Simulation summary

At the DFT (PBE) level, HfWO4 (Cmmm) shows a D(E) averaged from about 0.2 eV below to about 0.2 eV above EF of 0.763 states/eV per atom, a Voigt–Reuss–Hill shear modulus of 78.19 GPa, a Young's modulus (Voigt–Reuss–Hill average) of 210.6 GPa, a polycrystalline Poisson's ratio ν (Hill average) of 0.347, a polycrystalline longitudinal elastic wave velocity vl of 5.873 km s⁻¹ and a transverse sound velocity vt of the polycrystalline aggregate of 2.845 km s⁻¹. According to r2SCAN meta-GGA, TiNbAl6 (C2/m) has a D(E) averaged from about 0.2 eV below to about 0.2 eV above EF of 0.311 states/eV per atom. According to DFT-LDA, a freestanding sheet of NbSSe (P-3m1) (2 layers) has a D(E) averaged from about 0.2 eV below to about 0.2 eV above EF of 0.874 states/eV per atom. At the DFT (PBE) level, ordered GaP0.5Sb0.5 (P3m1) shows a D(E) averaged from about 0.2 eV below to about 0.2 eV above EF of 0.040 states/eV per atom.